DFT results

CsRbSnGeI4Br2 [P21] by r2SCAN+rVV10 => B0 13 GPa
cesium scandium telluride CsSc₁₂Te₁₅ [P6̄2m, No. 189] by r2SCAN+rVV10 => B0 28 GPa
MoW₃Sn₄Ti₆O₃₂ [P1, No. 1] by r2SCAN meta-GGA => B0 83 GPa
lithium calcium orthosilicate [I4̄2m, No. 121] by r2SCAN+rVV10 => B0 107 GPa